First-principles data

Q: What does r2SCAN0 give for Cs3NaLiF5 in I4mm?
A: The magnetization M is 0.00 Bohr magnetons per atom.

Task: estimate the r2SCAN result for KLaSiSe4 in P21.
Answer: magnetization M 0.00 Bohr magnetons per atom

Q: What does r2SCAN give for CdPd2F6 in P21/c?
A: The magnetization M is 0.00 Bohr magnetons per atom.

Task: estimate the r2SCAN+U result for K4MgCr2F11 in Pmma (remark: the magnetic order is undecided).
Answer: magnetization M 0.39 Bohr magnetons per atom

Q: What does r2SCAN give for BaPaOF5 in C2?
A: The magnetization M is 0.00 Bohr magnetons per atom.

Task: estimate the r2SCAN result for Cs2SiH6 in Fm-3m.
Answer: magnetization M 0.00 Bohr magnetons per atom

Q: What does PBE give for CsTiF4 in P4/mmm?
A: The magnetization M is 0.17 Bohr magnetons per atom.

Q: What does r2SCAN give for ScPd6Cu in Fm-3m?
A: The magnetization M is 0.00 Bohr magnetons per atom.

Q: What does r2SCAN give for ScZr6In in P-6m2?
A: The magnetization M is 0.00 Bohr magnetons per atom.

Task: estimate the r2SCAN result for W2NiBe2Si in Cmcm.
Answer: magnetization M 0.00 Bohr magnetons per atom

Q: What does r2SCANh give for BaAl4S7 in Cmm2?
A: The magnetization M is 0.00 Bohr magnetons per atom.

Q: What does r2SCAN give for SrEu(CO3)2 in R-3 (remark: the magnetic order is undecided)?
A: The magnetization M is 0.70 Bohr magnetons per atom.

Q: What does PBE give for LaMgPd in P-62m?
A: The magnetization M is 0.00 Bohr magnetons per atom.

Q: What does r2SCAN+rVV10 give for Sr6Bi2AsN in Fm-3m?
A: The magnetization M is 0.00 Bohr magnetons per atom.

Task: estimate the r2SCAN result for TaRuIrSi in Cmc21.
Answer: magnetization M 0.00 Bohr magnetons per atom

Q: What does PBE give for Pd8PtAs in C2/m?
A: The magnetization M is 0.00 Bohr magnetons per atom.

Q: What does r2SCAN give for Ti6WSi in Pm-3?
A: The magnetization M is 0.57 Bohr magnetons per atom.

Q: What does r2SCAN+U give for LiCo5O8 in F-43m?
A: The magnetization M is 0.00 Bohr magnetons per atom.

Q: What does r2SCAN+U give for Fe9V3O16 in P2/m?
A: The magnetization M is 0.11 Bohr magnetons per atom.

Q: What does r2SCAN give for dolomite CaMg(CO3)2 in R-3?
A: The magnetization M is 0.00 Bohr magnetons per atom.

Task: estimate the r2SCAN+U result for Fe3Al2B3O12 in Ia-3d.
Answer: magnetization M 0.00 Bohr magnetons per atom

Q: What does r2SCAN give for CsMoF4 in Immm?
A: The magnetization M is 0.00 Bohr magnetons per atom.

Q: What does r2SCAN+rVV10 give for Na12Cu3Se8 in I-4m2?
A: The magnetization M is 0.04 Bohr magnetons per atom.

Q: What does r2SCAN give for RbGeH3 in Pnma?
A: The magnetization M is 0.00 Bohr magnetons per atom.

Q: What does r2SCAN give for CuGaS2 in Pna21?
A: The magnetization M is 0.00 Bohr magnetons per atom.

Q: What does PBE give for BiPdTe in P213?
A: The magnetization M is 0.00 Bohr magnetons per atom.

Task: estimate the r2SCAN result for D03 Fe3Ga.
Answer: magnetization M 1.92 Bohr magnetons per atom

Task: estimate the r2SCAN result for CoMnSe4 in P2/m (remark: the magnetic order is undecided).
Answer: magnetization M 0.39 Bohr magnetons per atom

Q: What does r2SCAN+U give for Ca2CuMnO5 in Pmmm?
A: The magnetization M is 0.00 Bohr magnetons per atom.

Q: What does PBE give for CaBrCl in Cmmm?
A: The magnetization M is 0.00 Bohr magnetons per atom.

Task: estimate the r2SCAN result for Gd2PtBi in Pm-3m.
Answer: magnetization M 3.68 Bohr magnetons per atom

Q: What does r2SCAN+rVV10 give for B6O in R-3m?
A: The magnetization M is 0.00 Bohr magnetons per atom.